formula & space group & case & theory & result \\
\hline
InAlN2 & I-42d & at 300 K & r2SCAN & κ$_{ph}$ ∥ a 58 W/mK; lattice thermal conductivity κ$_l$ in the b direction 58 W/mK; lattice thermal conductivity along [001] 52 W/mK \\
AlTaO$_4$ (aluminium tantalate) & P2$_1$/c, No. 14 & at 600 K & r2SCAN & frequency ω at which the normalized cumulative κ$_L$ reaches 50% 90 cm^-1; frequency ω at which the normalized cumulative κ$_L$ reaches 90% 275 cm^-1 \\